{"compound": "Ti₃Si", "space_group": "Cmcm, No. 63", "method": "DFT-LDA", "remark": "doubtful: the cell's symmetry or starting geometry may have kept it from a lower structure", "density of states within about 0.4 eV of the Fermi level [states/eV per atom]": 1.045}
{"compound": "Ca2SnO4", "space_group": "Pbam", "system": "Re substituting for Sn, 1 in 4", "method": "MS1", "remark": "doubtful: it includes the strain energy of another functional's geometry", "substitution energy [eV]": 2.32}
{"compound": "YNiZn₃(001) surface", "space_group": "P2₁/m, No. 11", "system": "13.0 Å film", "method": "HISS", "computed band gap [eV]": 0.00}
{"compound": "TlAsS₂", "space_group": "P-1, No. 2", "method": "DFT-LDA", "electron effective mass [m_e]": 0.31}